bare cubic TaN(100), distorted versus amorphous SiO2 with 4.1 OH per nm², initial uptake of HfI4 with no inhibitor, precursor pressure at the surface 10 Pa by transition-state theory on r²SCAN+rVV10 (no better than guessing on published processes) (remark: this method missed its lab check on sticking probabilities; first steps on ideal surfaces, not a film's selectivity; one patch of a glass that a learned potential made; the reference surface relaxed to a lower form; the slab has a lower form; this approach missed its lab check on selectivity; uptake on TaN(100) may be too high) → lg of the uptake rate on TaN(100) relative to that on SiO2, at 150 °C 0.0, lg of the uptake rate on TaN(100) relative to that on SiO2, at 250 °C 0.0, lg of the uptake rate on TaN(100) relative to that on SiO2, at 350 °C 0.0